r2SCAN predicts that LaB₂C₂ in I4/mcm has a mean La Bader volume of 19.9 Å3, a mean B Bader volume of 3.8 Å3 and a mean C Bader volume of 15.3 Å3.
r2SCAN gives Zr₂Mo₃Ir in P6₃/mmc a mean Zr Bader volume of 14.3 Å3, a mean Mo Bader volume of 18.2 Å3 and a mean Ir Bader volume of 23.3 Å3.